{"formula": "vacant O site near the boundary between non-crystalline HfO2 and non-crystalline InGaZn4O7", "case": "0.6 Å into the amorphous InGaZn4O7 from interface 1, total charge +1, reaction: H in the O vacancy → the vacancy + H on a nearby anion", "xc": "r2SCAN + harmonic transition-state theory", "remark": "one path at one site in one model; only H's modes are counted; no tunnelling; not checked against measurements", "deuterium kinetic isotope effect (k_H/k_D) on the forward rate constant at 125 °C": 2.3, "deuterium kinetic isotope effect (k_H/k_D) on the forward rate constant at 400 °C": 1.8}
{"formula": "bare Ru(0001) vs. a-Al2O3 (7.2 OH/nm²)", "case": "initial uptake of bis(ethylcyclopentadienyl)ruthenium after the inhibitor butanal (100 Pa; a full layer wherever it stays), precursor partial pressure 10 Pa", "xc": "transition-state theory on optB88-vdW//r2SCAN+rVV10 (no better than guessing on published processes)", "remark": "r2SCAN+rVV10 missed its lab check on sticking probabilities; first steps on ideal surfaces, not a film's selectivity; one patch of a glass that a learned potential made; the slab has a lower form; this approach missed its lab check on selectivity; uptake on Al2O3 is rough; uptake on Ru(0001) is rough", "log10 of the uptake selectivity for Ru(0001) over Al2O3 (ratio of rates) at 250 °C": 2.2, "log10 of the uptake selectivity for Ru(0001) over Al2O3 (ratio of rates) at 350 °C": 2.0}
{"formula": "oxygen interstitial close to the SiO2/Si3N4 interface", "case": "5.5 Å into the amorphous SiO2 from interface 1, bonded to 2 Si at charge 0, bonded to 2 Si at charge -2, Fermi level at the VBM of amorphous Si3N4, against O2 molecules", "xc": "r2SCAN meta-GGA", "remark": "one site in one model; not checked against measurements", "defect formation energy in charge state -1 [eV]": 1.96}
{"formula": "p(2×2)-reconstructed clean Si(100) with buckled dimers", "case": "one impact of a neutral 50 eV Ar atom, incident along the normal, on a line that passes 1.79 Å from Si at the top and 0.84 Å from Si 1.4 Å below the top, slab at 0 K", "xc": "r2SCAN molecular dynamics", "remark": "not checked against measurements; one trajectory, not a mean", "kinetic energy E_k of Ar after scattering from the surface [eV]": 3.41, "E_out/E_in for reflected Ar [%]": 6.8, "off-normal exit angle of the reflected Ar projectile [°]": 39, "total scattering angle of reflected Ar with respect to the incident beam direction [°]": 141}
{"formula": "InAs", "sg": "P63mc", "case": "I3 (T2) stacking fault on (0001), repeated every 57 Å", "xc": "TASK on r2SCAN geometries", "remark": "not checked against measurements; a shift away from the gap comes only from the repetition", "theoretical bandgap narrowing [eV]": 0.009, "valence band maximum relative to that of the perfect crystal [eV]": -0.003, "conduction band offset relative to the perfect crystal (positive upward) [eV]": -0.012}
{"formula": "gas-phase dissociation TaCl2(NMe2) → TaCl2 + NMe2", "xc": "B2GP-PLYP-D3(BJ)//ωB97X-D3(BJ)", "remark": "not checked against measurements; a ground state's spin is unsure", "ΔE_diss(0 K) [eV]": 4.17}
{"formula": "TiCpCl2 adsorbed on N/Ti-terminated TiN(100)", "xc": "rev-vdW-DF2", "smallest bond length between Ti of the adsorbate and N of the surface [Å]": 2.05, "nearest-neighbour distance from adsorbate Ti to surface Ti [Å]": 3.00, "smallest bond length between Cl of the adsorbate and Ti of the surface [Å]": 2.49, "longest Ti–C bond in the adsorbed species [Å]": 2.40, "longest C-C bond length in the adsorbate [Å]": 1.44, "d(Ti–Cl) in the adsorbate [Å]": 2.37}
{"formula": "monoclinic P21/c Hf0.5Zr0.5O2 with 3.12% cation-site Be doping and 1.56% of O sites vacant for charge compensation", "case": "unstressed, disorder represented by a single Zr16Hf15BeO63 quasirandom cell", "xc": "DFT-LDA", "remark": "not checked against measurements", "mean electronic dielectric constant": 5.06}
{"formula": "the gas-phase dissociative ionization e⁻ + GaCl(NEtMe) → Ga(NEtMe) + Cl⁺ + 2 e⁻", "xc": "CCSD(T)//ωB97X-D3(BJ)", "remark": "not checked against measurements", "E_th (thermochemical, 0 K) [eV]": 15.33}
{"formula": "amorphous In-Ga-Zn oxide (In:Ga:Zn = 2:1:2)", "case": "Zn atom (bonded to 4 O at 1.94 to 2.05 Å), defect-free, quenched sample 4", "xc": "r2SCAN meta-GGA", "remark": "such values missed their lab check; a learned potential made the glass", "C_Q(⁶⁷Zn) [MHz]": 14.3, "electric field gradient asymmetry parameter": 0.79}
{"formula": "a single Cu adatom on Rh(111) under 3% of biaxial compression", "xc": "transition-state theory on PBEsol", "remark": "not checked against measurements; only a scale, as the barrier is under 3 kT", "surface-diffusion hop rate per path, lowest-barrier direction, 250 °C [s⁻¹]": 1.7e+11, "surface-diffusion hop rate per path, lowest-barrier direction, 400 °C [s⁻¹]": 2.9e+11}
{"formula": "SiCl adsorbed on Si-terminated MnP-type RhSi(011) (axes b < a < c)", "xc": "RPBE//rev-vdW-DF2", "remark": "the same calculation in rev-vdW-DF2 missed its lab check", "energy of formation from SiH4(g), HCl(g) and H2(g) [eV]": -1.18}
{"formula": "non-crystalline In–Ga–Zn oxide with [In]:[Ga]:[Zn] = 2:1:1", "case": "O atom (bonded to 3 In; 3.20 Å from the defect) at interstitial H (charge -1; as H on metal; nearest metals In at 1.8 Å, In at 2.3 Å, Zn at 2.4 Å, Zn at 3.0 Å and Zn at 3.1 Å)", "xc": "HSE06 on r2SCAN geometries", "remark": "such values missed their lab check; a learned potential made the glass; usually not the lowest form at this charge", "C_Q(¹⁷O) [MHz]": 4.86}
{"formula": "alpha-Ga2O3", "sg": "R-3c", "case": "B on O's site", "xc": "HSE06 hybrid DFT", "remark": "this charge state isn't settled", "r_min(B–O), charge state q = +5 [Å]": 1.44, "B displacement from the ideal lattice site, charge state +5 [Å]": 2.31, "r_min(B–O), charge state q = +3 [Å]": 1.38, "B displacement from the ideal lattice site, charge state +3 [Å]": 2.87, "r_min(B–O), charge state q = +1 [Å]": 1.50, "B displacement from the ideal lattice site, charge state +1 [Å]": 2.47}
{"formula": "bare W(110) surface", "case": "reaction Si2Cl6 → Si(SiCl3)Cl2* + Cl* at a full inhibitor layer of butanethiol (bound by BuSH → C4H9* + S* + ½ H2; 2.7 per nm²), 1.48 nm² surface unit cell, gas-phase pressure of 10 Pa", "xc": "transition-state theory on rev-vdW-DF2//r2SCAN+rVV10", "remark": "not checked against measurements; from a constrained structure, not a true saddle; the true top may be higher; with estimated vibrations", "log10(k/s⁻¹) from the adsorbed state at 400 °C": 8.4}
{"formula": "gaseous V(OiPr)2⁻", "case": "anion of: diisopropoxovanadium", "xc": "ωB97M-V//ωB97X-D3(BJ)", "ground-state spin multiplicity (2S + 1)": 3}
{"formula": "cubic-derived (Fm-3m) ZrO2 (111) film with 5 layers of metal ions and vacuum on both sides", "case": "at -1.5% biaxial strain, bare, held to its symmetry", "xc": "r2SCAN on r2SCAN+rVV10 geometries", "remark": "not checked against measurements", "relative energy of the identically strained bulk counterpart (unstrained monoclinic P21/c bulk taken as zero) [meV per cation]": 186.0}
{"formula": "amorphous SiO2 with an amorphous HfO2 overlayer", "case": "O atom (bonded to 1 Si at 1.61 Å and 1 Ti at 1.88 Å with an angle of 140°; bonded to the added Ti; 0.2 Å into the amorphous SiO2 from the interface) at Ti on Hf's site (charge -1; spin moment 1 μB; at the interface) in a stack", "xc": "PBEsol ΔSCF on HSE06 geometries", "remark": "atoms' shifts narrowly missed their lab check; one small model of the interface; includes a wider rearrangement of the stack; includes this model's interface dipole", "initial-state contribution to the O 1s core-level shift relative to the mean line position inside defect-free amorphous HfO2 [eV]": 0.00, "screening contribution to the O 1s binding-energy shift with respect to the average inside the a-HfO2 without the defect [eV]": 0.51}
{"formula": "Si0.5Ge0.5(100)-2×1 capped with one F per dimer atom", "case": "etch step (*Ge)SiF3 → *GeF + SiF2(g) (SiF2 leaving; once the site has reacted with 2 F2), Si site with initial d(Si–F) = 1.56, 1.59, 1.59 Å and d(Si–Ge) = 2.36 Å, 1.22 nm² supercell", "xc": "rev-vdW-DF2//r2SCAN+rVV10", "remark": "r2SCAN+rVV10 missed its lab check on barriers; a lower path may exist; one random arrangement of the alloy; other bonds change too; the products lie above the transition state; the saddle covers only part of the step; the saddle may be that of another motion", "E_a [eV]": 2.29, "effective barrier including desorption, defined as the largest rise from any state to a later state [eV]": 2.85}
{"formula": "H_i defect in amorphous In-Ga-Zn oxide, cation ratio In:Ga:Zn = 1:2:1", "case": "171-atom cell, configuration 4", "xc": "HSE06 (relaxed in HSE06) + transition-state theory with r2SCAN prefactors", "remark": "a learned potential made the glass; the activation energy is too high, to judge by measurements", "E_a of defect diffusion in charge state +1, 100–400 °C [eV]": 1.39, "log10 of the pre-exponential factor of the diffusion coefficient in cm²/s, q = +1, from 100 to 400 °C": -1.5}
{"formula": "amorphous In-Zn mixed oxide with a molar In-to-Zn ratio of 1:1", "case": "O atom (bonded to 2 In and 1 Zn; 2.86 Å from the defect) at an O vacancy (charge 0; the missing O was bonded to 2 In and 1 Zn; nearest metals In at 1.7 Å, Zn at 2.0 Å, In at 2.2 Å, In at 3.1 Å and Zn at 3.8 Å)", "xc": "r2SCAN meta-GGA", "remark": "such values missed their lab check; a learned potential made the glass", "C_Q(¹⁷O) [MHz]": 5.82, "electric field gradient asymmetry parameter": 0.49}
{"formula": "non-crystalline In–Ga–Zn oxide with [In]:[Ga]:[Zn] = 3:1:2", "case": "O atom (bonded to 1 In and 3 Zn at 1.89 to 2.29 Å), quenched sample no. 4, free of defects", "xc": "r2SCAN with semicore states", "remark": "such values missed their lab check; a learned potential made the glass", "C_Q(¹⁷O) [MHz]": -3.86}
{"formula": "non-crystalline In–Ga–Zn oxide with [In]:[Ga]:[Zn] = 2:2:1", "case": "O atom (bonded to 2 In, 1 Ga and 1 Zn; 3.61 Å from the defect) at interstitial H (charge -1; as H on metal; nearest metals In at 1.9 Å, In at 2.0 Å, Ga at 2.8 Å, Ga at 3.0 Å and In at 3.3 Å)", "xc": "HSE06 on r2SCAN geometries", "remark": "such values missed their lab check; a learned potential made the glass; usually not the lowest form at this charge", "C_Q(¹⁷O) [MHz]": -1.97}
{"formula": "gas-phase dissociative electron attachment e⁻ + ZnCp2 → ZnCp + Cp⁻", "xc": "B2GP-PLYP-D3(BJ)//ωB97X-D3(BJ)", "remark": "not checked against measurements", "E_th (thermochemical, 0 K) [eV]": 0.72}
{"formula": "the gas-phase dissociative electron attachment e⁻ + Ta(O)H(OiPr)2 → TaO(OiPr)2 + H⁻", "xc": "ωB97M-V//ωB97X-D3(BJ)", "remark": "not checked against measurements", "E_th (thermochemical, 0 K) [eV]": 2.74}
{"formula": "[CH3CH2SH···Si(NH2)4]‡ transition state on the gas-phase pathway to NH3 + Si(NH2)3(SCH2CH3)", "case": "singlet path; second reactant: a molecular model of an amino group; surface modeled: silicon nitride", "xc": "ωB97X-D3(BJ)", "magnitude of ν_imag [cm-1]": 139, "q_Hirshfeld (first reactant fragment) [e]": -0.31}
{"formula": "MoP", "sg": "P-6m2", "case": "free-standing 1.12 nm thick (10-10) film, 8 atomic layers, unlike faces with the top one P-terminated, with 9.7 Cl atoms/nm² adsorbed in an ordered layer on the top face", "xc": "RPBE on rescaled r2SCAN geometries", "remark": "not checked against measurements; the adsorbed atoms are so close that they probably repel and overlap", "chlorine adsorption energy ΔE_ads per adatom (referenced to ½ Cl2, negative if favorable, without zero-point correction) [eV]": -0.82}
{"formula": "non-crystalline In–Ga–Zn oxide with [In]:[Ga]:[Zn] = 1:3:6", "case": "O atom (bonded to 1 Ga and 2 Zn; 2.96 Å from the defect) at interstitial H (charge +1; as a hydroxyl; nearest metals Zn at 2.4 Å, Zn at 2.5 Å, Zn at 2.7 Å, Ga at 2.9 Å and In at 2.9 Å)", "xc": "r2SCAN meta-GGA", "remark": "not checked against measurements; a learned potential made the glass; without the cell's charged background, about 0.2 eV higher per unit of positive charge; with the core hole its sign may differ", "O 1s binding energy shift without final-state effects, relative to the O average in the defect-free film [eV]": -0.24, "initial-state O 1s core-level shift (CLS) from the same atom's binding energy in the pristine structure [eV]": 0.12}
{"formula": "perovskite CaTiO3 with 5 Ti replaced by Zr in a supercell of 8 formula units", "case": "one stress-free quasi-random supercell, space group: P1, pseudocubic axes: a ≤ b ≤ c, single domain, temperature: 0 K, strain: fixed", "xc": "DFT-LDA", "remark": "not checked against measurements; the cell is polar, so this may be a frozen ferroelectric's response; r2SCAN+rVV10 overestimates undoped CaTiO3's permittivity", "relative permittivity ε_r in the a direction from the D–E chord between ±1 MV/cm": 53.0, "induced polarization along the a axis at 1 MV/cm for the stiffer field polarity [μC cm⁻²]": 4.59, "stored energy density ∫E dP from 0 to 1 MV/cm along a, in the stiffer sense [J/cm³]": 2.30, "P(1 MV/cm) − P(0) along a in the softer sense [μC cm⁻²]": 4.61, "energy storage density (ESD) at 1 MV/cm in the softer of the ±a directions [J/cm³]": 2.30}
{"formula": "H at the coincidence boundary between Mo (110) and hexagonal wurtzite AlN (000-1) terminated by N", "case": "Γ = 1/0.84 atoms/nm², 6:5 interface supercell, twisted by 19.5°, AlN lattice strained 1.4% and -0.6%", "xc": "r2SCAN meta-GGA", "remark": "not checked against measurements; an idealized interface, with no sites tried inside the AlN", "min E_seg vs. interstitial solute in bulk Mo (E_seg < 0: segregation favored) [eV]": -0.57}
{"formula": "Si3N4 on GaN(1-100)", "case": "Ga atom (bonded to 1 H at 1.59 Å and 3 N at 1.94 to 1.95 Å; 0.9 Å into the GaN from the interface) in a stack", "xc": "HSE06 ΔSCF", "remark": "atoms' shifts narrowly missed their lab check; one small model of the interface", "Ga 2p XPS peak shift toward higher binding energy from the average position inside the GaN [eV]": 0.10}
{"formula": "pristine (-111) facet of m-HfO2", "case": "one impact of a neutral 25 eV H atom, θ = 0° from the surface normal, impact parameter b = 0.80 Å (O, depth 1.2 Å) and 1.59 Å (Hf, depth 1.2 Å), T_slab = 0 K, depth = 0 at the topmost host atom, negative above", "xc": "r2SCAN molecular dynamics", "remark": "one trajectory, not a mean", "projectile kinetic energy at 0.1 fs [eV]": 25.05, "projectile kinetic energy at 1 fs [eV]": 25.10, "projectile kinetic energy at 1.9 fs [eV]": 25.12, "projectile kinetic energy at 2.9 fs [eV]": 24.91, "projectile kinetic energy at 3.8 fs [eV]": 23.97, "projectile kinetic energy at 4.7 fs [eV]": 21.05}